HSE06@PBE gives CdSn₃O₄ (space group Cm) a calculated smallest direct gap of 1.553 eV.
PBE gives Mg2SnSiO6 (space group R3) (+2.25% biaxial strain in the (10-10) plane, other dimensions held) a calculated smallest direct gap of 3.192 eV.
PBE gives LaSnAlTiO₆ (space group F-43m) (+2% uniaxial strain along [111], other dimensions held) a calculated smallest direct gap of 1.887 eV.
PBE0 gives MoSSe (space group P-6m2) (+1% biaxial strain in the (0001) plane) a calculated smallest direct gap of 1.832 eV.
GW (G₀W₀@PBE) predicts that 2H-SiC (space group P6₃mc) (+0.75% shear strain between [1-100] and [0001]) has a calculated smallest direct gap of 4.989 eV. Experimentally, unstrained SiC (cubic, F-43m) has a smallest direct gap of 6.0 eV (300 K).
PBE gives SnSiC2 (space group P-4m2) a calculated smallest direct gap of 2.019 eV.
mBJ gives Pb₂ZrTiO₆ (space group I4mm) (+1% biaxial strain in the (100) plane) a calculated smallest direct gap of 3.338 eV.
r²SCAN+D3(BJ) predicts that Al2PSb (space group P-4m2) has a calculated smallest direct gap of 0.984 eV.
GW (G₀W₀@PBE) gives RbAsF₆ (space group R-3) a calculated smallest direct gap of 9.804 eV.
PBE0@PBE gives ordered In₀.₇₅Al₀.₂₅As (space group Pmm2) a calculated smallest direct gap of 1.456 eV.
HSE06@PBE predicts that ordered MoS₁.₂₅Se₀.₇₅ (space group P3m1) (-1% biaxial strain in the (0001) plane) has a calculated smallest direct gap of 1.570 eV.
HSE06@PBE gives lead-tin yellow type I (Pb₂SnO₄) (space group P4₂/mbc) (at 4 GPa) a calculated smallest direct gap of 3.175 eV.